Computed values

WC+SOC run on HfTiN2 in P4/mmm finished: density of states within about 0.2 eV of the Fermi level = 0.382 states/eV per atom, mean Fermi velocity = 7.783 10⁵ m/s
rev-vdW-DF2 run on Ta2TiMoS8 in Pmm2, +1% biaxial strain in (010), no Poisson relaxation finished: density of states within about 0.4 eV of the Fermi level = 0.634 states/eV per atom, energy relative to the unstrained cell = 2.568 meV/atom, mean in-plane stress, positive in tension = 2.312 GPa
DFT (r2SCAN) run on MnMg2In in Fm-3m finished: magnetic moment = 1.07 μB per atom
DFT (PBEsol) run on InGaPSb in Pmm2, -1% biaxial strain in the (001) plane finished: lowest optical phonon at the zone centre (negative if imaginary) = 45.75 cm⁻¹
DFT (PBEsol) run on ZrW3C4 in R-3m, keeping the ZrNb3C4 lattice finished: density of states within about 0.2 eV of the Fermi level = 0.452 states/eV per atom
DFT (PBE) run on Hf2ZrC3 in I4/mmm, keeping the Hf2TaC3 lattice finished: mean distance to the nearest neighbour = 2.279 Å, mean distance from the Zr site to its 6 nearest neighbours = 2.296 Å
DFT (r2SCAN) run on Ti3WIrCu5 in Amm2, under 4 GPa finished: volume = 13.4 Å³ per atom
MS2 run on WZrS4 in C2 (remark: doubtful: it includes the strain energy of another functional's geometry) finished: formation energy = -0.62 eV per atom
DFT (PBEsol) run on Hf3SnC2 in P-3m1 finished: density of states within about 0.4 eV of the Fermi level = 0.732 states/eV per atom
DFT (PBE) run on PbHg2S2Se in P3m1 finished: density = 6.653 g/cm³, mean distance to the nearest neighbour = 2.677 Å, lattice constant a = 4.377 Å, lattice constant c = 11.31 Å, mean distance from the Hg site to its 4 nearest neighbours = 2.668 Å
rev-vdW-DF2 run on ZnSnGe2O4 in Cm finished: hole mass (harmonic mean over directions) = 1.598 m_e
r2SCAN+D3(BJ) run on La2GeBr2 in R-3m finished: volume = 33.5 Å³ per atom
DFT (r2SCAN) run on InGa4P2Sb3 in R3m (remark: doubtful: it includes the strain energy of another functional's geometry) finished: formation energy = -0.27 eV per atom
DFT (PBE) run on sodium in Im-3m, under 4 GPa finished: lattice constant a = 3.815 Å, density = 1.375 g/cm³, mean distance to the nearest neighbour = 3.304 Å, shortest distance from Na to its first shell of neighbours = 3.304 Å, longest distance from Na to its first shell of neighbours = 3.304 Å, change in volume = -25.65 %; vs expt.: Na (Im-3m) at ambient pressure: density = 971 kg/m³ (293 K); Na (bcc, Im-3m) at ambient pressure: a = 4.23 Å (near the 23 K bcc-hcp transformation)
DFT (PBE) run on lanthanum cobaltite in Imma, FM state finished: lattice constant a = 5.407 Å, lattice constant b = 7.714 Å, lattice constant c = 5.501 Å, density = 7.117 g/cm³, mean distance to the nearest neighbour = 2.044 Å; vs expt.: LaCoO3 (R-3c): density = 7280 kg/m³ (298 K, theoretical density from lattice constants)
HSE06@PBE run on α-sodium azide, under 6 GPa finished: calculated smallest direct gap = 5.962 eV
DFT-LDA run on RuNiSi2 in P21, (100) in-plane biaxial strain of -0.8% (remark: without LO-TO splitting) finished: highest zone-center phonon = 450 cm⁻¹
DFT-LDA run on YGa5N6 in P3m1 finished: formation energy = -0.88 eV per atom
GW (G0W0@PBE) run on BaMgHfTiO6 in F-43m finished: calculated smallest direct gap = 2.283 eV
SevenNet-l3i5 (machine-learned potential) run on CsInZr2O6 in P4/mmm (remark: without LO-TO splitting) finished: highest zone-center phonon = 745 cm⁻¹
DFT (PBE) run on TaNbC2 in P-6m2, -2.4% biaxial strain in (0001), no Poisson relaxation finished: density of states within about 0.2 eV of the Fermi level = 0.765 states/eV per atom, mean Fermi velocity = 3.572 10⁵ m/s, energy relative to the unstrained cell = 29.02 meV/atom, mean in-plane stress, positive in tension = -17.46 GPa
DFT (PBE) run on GST124, 2D form (remark: doubtful) finished: electron affinity = 4.08 eV
revPBE run on AuCu2 in P-3m1, -2% uniaxial strain along [0001] (remark: doubtful) finished: energy relative to the unstrained cell = 2.608 meV/atom
rigid-ion Morse (force field) run on MgZn3O4 in P3m1, (0001) in-plane biaxial strain of +0.5% finished: energy relative to the unstrained cell = 0.295 meV/atom, mean in-plane stress, positive in tension = 0.805 GPa